Calculated properties

(101)-oriented alpha-cristobalite SiO₂ with a silanol number of 4.9 OH/nm2 (all single silanols), reaction O-H* + BMe3 → O-BMe2* + CH4 (first ligand exchange), 1.63 nm² cell by transition-state theory on RPBE//r²SCAN+rVV10 (remark: r2SCAN+rVV10 missed its lab check on barriers) -> log10 reaction rate (s⁻¹ per free site, from the gas, 1 Torr, 100 °C) -17.4, log10 reaction rate (s⁻¹ per free site, from the gas, 1 Torr, 200 °C) -13.7, log10 reaction rate (s⁻¹ per free site, from the gas, 1 Torr, 300 °C) -11.3, log10 reaction rate (s⁻¹ per free site, from the gas, 1 Torr, 400 °C) -9.6
clean (001) surface of silicon with 2×1 periodicity, reaction SiHCl3(g) → SiCl3* + H* (dissociative adsorption) at neighbouring atoms of two dimers in one row (bare Ge and bare Ge), 2.36 nm² cell by transition-state theory on rev-vdW-DF2//r²SCAN+rVV10 (remark: r2SCAN+rVV10 missed its lab check on barriers; a state with two lone dangling bonds may have a lower, spin-polarized form) -> base-10 logarithm of the per-site rate (s⁻¹, per free site) of barrier crossing from the gas at 1 Torr and 400 °C 0.6, base-10 logarithm of the per-site rate (s⁻¹, per free site) of barrier crossing from the gas at 1 Torr and 600 °C 0.8, base-10 logarithm of the per-site rate (s⁻¹, per free site) of barrier crossing from the gas at 1 Torr and 800 °C 0.9, base-10 logarithm of the per-site rate (s⁻¹, per free site) of barrier crossing from the gas at 1 Torr and 1000 °C 1.1, log10 of the rate coefficient in s⁻¹ for crossing the barrier out of the adsorbed state at 400 °C 8.7, log10 of the rate coefficient in s⁻¹ for crossing the barrier out of the adsorbed state at 600 °C 9.4
β-Si3N4(0001) with 6.0 F and 6.0 NH per nm², ligand transfer F* + BCl3 → Cl* + BFCl2, which hands Cl to a top Si atom (originally bonded to 3 N and 1 F), 1.50 nm² cell by transition-state theory on ωB97M-V//r²SCAN+rVV10 (remark: r2SCAN+rVV10 missed its lab check on barriers) -> log10 of the rate per empty site in s⁻¹ for gas-phase reactant at 1 Torr crossing the barrier at 150 °C -13.4, log10 of the rate per empty site in s⁻¹ for gas-phase reactant at 1 Torr crossing the barrier at 250 °C -10.7, log10 of the rate per empty site in s⁻¹ for gas-phase reactant at 1 Torr crossing the barrier at 350 °C -8.8, log10 of the unimolecular rate constant in s⁻¹ at 150 °C, adsorbed state to transition state -7.0, log10 of the unimolecular rate constant in s⁻¹ at 250 °C, adsorbed state to transition state -3.5, log10 of the unimolecular rate constant in s⁻¹ at 350 °C, adsorbed state to transition state -1.1
(2×1)-reconstructed Si(100) surface with each dimer atom capped by a single Cl, etch step (*Si)2(*SiCl)SiCl + H2O(g) → (*Si)2SiCl(OH) + *SiHCl (H2O breaking the Si-Si dimer bond), 1.18 nm² cell by transition-state theory on r²SCAN+rVV10 (remark: this method missed its lab check on barriers) -> log10 reaction rate (s⁻¹ per free site, from gas, 1 Torr, 25 °C) -16.7, log10 reaction rate (s⁻¹ per free site, from gas, 1 Torr, 250 °C) -8.6, log10 reaction rate (s⁻¹ per free site, from gas, 1 Torr, 600 °C) -4.2, common logarithm of the rate coefficient in s⁻¹ for crossing the barrier from the adsorbed state at 25 °C -8.9
(0001)-oriented LaF₃ surface, ligand transfer F* + SiCl2(CH3)2 → Cl* + SiFCl(CH3)2, which hands Cl to a top La atom (originally bonded to 9 F), 1.33 nm² cell by transition-state theory on ωB97M-V//r²SCAN+rVV10 (remark: r2SCAN+rVV10 missed its lab check on barriers; other bonds change too) -> log10 of the rate per empty site in s⁻¹ for gas-phase reactant at 1 Torr crossing the barrier at 150 °C 1.0, log10 of the rate per empty site in s⁻¹ for gas-phase reactant at 1 Torr crossing the barrier at 250 °C 1.0, log10 of the rate per empty site in s⁻¹ for gas-phase reactant at 1 Torr crossing the barrier at 350 °C 1.0, log10 of the unimolecular rate constant in s⁻¹ at 150 °C, adsorbed state to transition state 5.0, log10 of the unimolecular rate constant in s⁻¹ at 250 °C, adsorbed state to transition state 6.4, log10 of the unimolecular rate constant in s⁻¹ at 350 °C, adsorbed state to transition state 7.4
Cl/Ge(001)-(2×1), Cl-covered everywhere but the reaction site, reaction GeH4(g) → GeH3* + H* (dissociative adsorption) at the two atoms of one dimer (bare Ge and bare Ge), 2.56 nm² cell by transition-state theory on rev-vdW-DF2//r²SCAN+rVV10 (remark: r2SCAN+rVV10 missed its lab check on barriers) -> base-10 logarithm of the per-site rate (s⁻¹, per free site) of barrier crossing from the gas at 1 Torr and 300 °C -0.6, base-10 logarithm of the per-site rate (s⁻¹, per free site) of barrier crossing from the gas at 1 Torr and 400 °C 0.0, base-10 logarithm of the per-site rate (s⁻¹, per free site) of barrier crossing from the gas at 1 Torr and 500 °C 0.5, log10 of the rate coefficient in s⁻¹ for crossing the barrier out of the adsorbed state at 300 °C 4.1, log10 of the rate coefficient in s⁻¹ for crossing the barrier out of the adsorbed state at 400 °C 5.4, log10 of the rate coefficient in s⁻¹ for crossing the barrier out of the adsorbed state at 500 °C 6.4
AlN(10-10) with Al-NH₂ and N-H surface groups, one on each top Al and N atom, reaction N-AlEt2* + NH3 → N-AlEt(NH2)* + C2H6 (co-reactant's ligand exchange; following N-H* + AlEt3 → N-AlEt2* + C2H6; the grafted Al is bonded to one N and one NH2 of the surface), 0.93 nm² cell by transition-state theory on RPBE//r²SCAN+rVV10 (remark: r2SCAN+rVV10 missed its lab check on barriers; a higher saddle may lie on the way) -> base-10 logarithm of the per-site rate (s⁻¹, per free site) of barrier crossing from the gas at 1 Torr and 100 °C -11.8, base-10 logarithm of the per-site rate (s⁻¹, per free site) of barrier crossing from the gas at 1 Torr and 200 °C -8.8, base-10 logarithm of the per-site rate (s⁻¹, per free site) of barrier crossing from the gas at 1 Torr and 300 °C -6.9, base-10 logarithm of the per-site rate (s⁻¹, per free site) of barrier crossing from the gas at 1 Torr and 400 °C -5.5
H-covered InP(001)-2×2, reaction Al(CH3)3(g) + H* → Al(CH3)2* + CH4(g) (exchange with a surface group; the molecule's C atom bonds to the surface group's H atom, and the rest of the molecule stays on the surface) at a surface P atom, one H on each dimer, 1.39 nm² cell by transition-state theory on r²SCAN+rVV10 (remark: not checked against measurements) -> base-10 logarithm of the per-site rate (s⁻¹, per free site) of barrier crossing from the gas at 1 Torr and 400 °C 1.8, base-10 logarithm of the per-site rate (s⁻¹, per free site) of barrier crossing from the gas at 1 Torr and 550 °C 1.5, base-10 logarithm of the per-site rate (s⁻¹, per free site) of barrier crossing from the gas at 1 Torr and 700 °C 1.4, log10 of the rate coefficient in s⁻¹ for crossing the barrier out of the adsorbed state at 400 °C 6.5, log10 of the rate coefficient in s⁻¹ for crossing the barrier out of the adsorbed state at 550 °C 7.6, log10 of the rate coefficient in s⁻¹ for crossing the barrier out of the adsorbed state at 700 °C 8.4
otherwise H-covered Ge(001)-2×1, reaction SiH4(g) → SiH3* + H* (dissociative adsorption; SiH3 goes to the Ge atom and H to the Sn atom) at the two atoms of one dimer (bare Ge and bare Sn), 2.56 nm² cell by transition-state theory on rev-vdW-DF2//r²SCAN+rVV10 (remark: r2SCAN+rVV10 missed its lab check on barriers) -> base-10 logarithm of the per-site rate (s⁻¹, per free site) of barrier crossing from the gas at 1 Torr and 300 °C -8.2, base-10 logarithm of the per-site rate (s⁻¹, per free site) of barrier crossing from the gas at 1 Torr and 400 °C -6.5, base-10 logarithm of the per-site rate (s⁻¹, per free site) of barrier crossing from the gas at 1 Torr and 500 °C -5.3, log10 of the rate coefficient in s⁻¹ for crossing the barrier out of the adsorbed state at 300 °C -1.0, log10 of the rate coefficient in s⁻¹ for crossing the barrier out of the adsorbed state at 400 °C 0.9, log10 of the rate coefficient in s⁻¹ for crossing the barrier out of the adsorbed state at 500 °C 2.3
hydroxylated m-HfO₂(-111) (2.3 terminal OH nm⁻², 2.3 bridging OH nm⁻²), reaction O-H* + SiH3(NSi2H6) → O-SiH3* + disilazane (first ligand exchange), 1.31 nm² cell by transition-state theory on ωB97M-V//r²SCAN+rVV10 (remark: r2SCAN+rVV10 missed its lab check on barriers; other bonds change too; the products lie above the transition state) -> base-10 logarithm of the per-site rate (s⁻¹, per free site) of barrier crossing from the gas at 1 Torr and 300 °C 3.8, base-10 logarithm of the per-site rate (s⁻¹, per free site) of barrier crossing from the gas at 1 Torr and 400 °C 3.1
bare NiSi(010), in the setting Pnma, whose b is the shortest axis, etch step CH3F(g) → CH3 (on 2 Ni) + F (on 1 Si) (CH3F breaking its C-F bond), 1.13 nm² cell by transition-state theory on r²SCAN+rVV10 (remark: not checked against measurements; the surface is metastable, as it has a lower form) -> log10 of the rate per empty site in s⁻¹ for gas-phase reactant at 1 Torr crossing the barrier at 25 °C -0.6, log10 of the rate per empty site in s⁻¹ for gas-phase reactant at 1 Torr crossing the barrier at 250 °C 0.8, log10 of the rate per empty site in s⁻¹ for gas-phase reactant at 1 Torr crossing the barrier at 600 °C 1.9, log10 of the unimolecular rate constant in s⁻¹ at 25 °C, adsorbed state to transition state 4.2, log10 of the unimolecular rate constant in s⁻¹ at 250 °C, adsorbed state to transition state 7.7, log10 of the unimolecular rate constant in s⁻¹ at 600 °C, adsorbed state to transition state 9.7
H-covered GaN(0001)-2×2 with N adatoms, reaction H(g) + H* → H2(g) (abstraction by a radical) at a surface N adatom, 1.05 nm² cell by transition-state theory on r²SCAN+rVV10 (remark: this method missed its lab check on barriers) -> base-10 logarithm of the per-site rate (s⁻¹, per free site) of barrier crossing from the gas at 1 Torr and 700 °C 4.5, base-10 logarithm of the per-site rate (s⁻¹, per free site) of barrier crossing from the gas at 1 Torr and 900 °C 4.7, base-10 logarithm of the per-site rate (s⁻¹, per free site) of barrier crossing from the gas at 1 Torr and 1100 °C 4.9
GaAs(100)-(2×2), ending in As dimers with one H each, etch step *AsH + HF(g) → F (on 2 Ga) + *AsH-H (HF splitting its H-F bond), 1.28 nm² cell by transition-state theory on RPBE//r²SCAN+rVV10 (remark: not checked against measurements) -> log10 of the rate per empty site in s⁻¹ for gas-phase reactant at 1 Torr crossing the barrier at 25 °C -11.5, log10 of the rate per empty site in s⁻¹ for gas-phase reactant at 1 Torr crossing the barrier at 250 °C -5.4, log10 of the rate per empty site in s⁻¹ for gas-phase reactant at 1 Torr crossing the barrier at 600 °C -2.0
(01-12)-oriented InF₃ surface, ligand transfer F* + BCl3 → Cl* + BFCl2, which hands Cl to a top In atom (originally bonded to 6 F), 1.17 nm² cell by transition-state theory on r²SCAN+rVV10 (remark: this method missed its lab check on barriers; a lower path may exist; the saddle may be that of another motion) -> log10 of the rate per empty site in s⁻¹ for gas-phase reactant at 1 Torr crossing the barrier at 350 °C 4.3, log10 of the unimolecular rate constant in s⁻¹ at 150 °C, adsorbed state to transition state 11.4, log10 of the unimolecular rate constant in s⁻¹ at 250 °C, adsorbed state to transition state 11.7, log10 of the unimolecular rate constant in s⁻¹ at 350 °C, adsorbed state to transition state 12.0
fluorinated monoclinic ZrO2(-111), with 18.0 F per nm², ligand transfer F* + HI → I* + HF, which hands I to a top Zr atom (originally bonded to 5 F and 3 O), 1.33 nm² cell by transition-state theory on rev-vdW-DF2//r²SCAN+rVV10 (remark: r2SCAN+rVV10 missed its lab check on barriers; a lower path may exist; the starting site has a lower form; the surface is metastable, as it has a lower form) -> log10 of the rate per empty site in s⁻¹ for gas-phase reactant at 1 Torr crossing the barrier at 150 °C -7.7, log10 of the rate per empty site in s⁻¹ for gas-phase reactant at 1 Torr crossing the barrier at 250 °C -5.7, log10 of the rate per empty site in s⁻¹ for gas-phase reactant at 1 Torr crossing the barrier at 350 °C -4.4, log10 of the unimolecular rate constant in s⁻¹ at 150 °C, adsorbed state to transition state -0.7, log10 of the unimolecular rate constant in s⁻¹ at 250 °C, adsorbed state to transition state 1.7, log10 of the unimolecular rate constant in s⁻¹ at 350 °C, adsorbed state to transition state 3.4
clean (001) surface of silicon with 2×1 periodicity, reaction Si2H6(g) → Si2H5* + H* (dissociative adsorption; Si2H5 goes to the C atom and H to the Si atom) at the two atoms of one dimer (bare Si and bare C), 2.36 nm² cell by transition-state theory on RPBE//r²SCAN+rVV10 (remark: r2SCAN+rVV10 missed its lab check on barriers) -> base-10 logarithm of the per-site rate (s⁻¹, per free site) of barrier crossing from the gas at 1 Torr and 400 °C -1.7, base-10 logarithm of the per-site rate (s⁻¹, per free site) of barrier crossing from the gas at 1 Torr and 600 °C -0.8, base-10 logarithm of the per-site rate (s⁻¹, per free site) of barrier crossing from the gas at 1 Torr and 800 °C -0.3, base-10 logarithm of the per-site rate (s⁻¹, per free site) of barrier crossing from the gas at 1 Torr and 1000 °C 0.1
clean silicon (001) 2×1 surface with one antimony atom just beneath the site, reaction GeH4(g) → GeH3* + H* (dissociative adsorption) at the two atoms of one dimer (bare Si and bare Si), 2.36 nm² cell by transition-state theory on rev-vdW-DF2//r²SCAN+rVV10 (remark: r2SCAN+rVV10 missed its lab check on barriers; a barrierless path may exist) -> base-10 logarithm of the per-site rate (s⁻¹, per free site) of barrier crossing from the gas at 1 Torr and 400 °C 1.7, base-10 logarithm of the per-site rate (s⁻¹, per free site) of barrier crossing from the gas at 1 Torr and 600 °C 2.0, base-10 logarithm of the per-site rate (s⁻¹, per free site) of barrier crossing from the gas at 1 Torr and 800 °C 2.3, base-10 logarithm of the per-site rate (s⁻¹, per free site) of barrier crossing from the gas at 1 Torr and 1000 °C 2.4, log10 of the rate coefficient in s⁻¹ for crossing the barrier out of the adsorbed state at 400 °C 9.2, log10 of the rate coefficient in s⁻¹ for crossing the barrier out of the adsorbed state at 600 °C 9.9
H-passivated Si₀.₇₅Ge₀.₂₅(001)-2×1, except at the reaction site, pseudomorphic to Si with −1.0% in-plane strain, reaction Si2H6(g) → SiH3* + SiH3* (dissociative adsorption) at the two atoms of one dimer (bare Ge and bare Ge), 2.36 nm² cell by transition-state theory on HSE06-D3(BJ)//r²SCAN+rVV10 with a ωB97M-V cluster correction (remark: r2SCAN+rVV10 missed its lab check on barriers; one random arrangement of the alloy) -> base-10 logarithm of the per-site rate (s⁻¹, per free site) of barrier crossing from the gas at 1 Torr and 400 °C 2.3, base-10 logarithm of the per-site rate (s⁻¹, per free site) of barrier crossing from the gas at 1 Torr and 600 °C 2.2, base-10 logarithm of the per-site rate (s⁻¹, per free site) of barrier crossing from the gas at 1 Torr and 800 °C 2.1, base-10 logarithm of the per-site rate (s⁻¹, per free site) of barrier crossing from the gas at 1 Torr and 1000 °C 2.1, log10 of the rate coefficient in s⁻¹ for crossing the barrier out of the adsorbed state at 400 °C 9.0, log10 of the rate coefficient in s⁻¹ for crossing the barrier out of the adsorbed state at 600 °C 9.6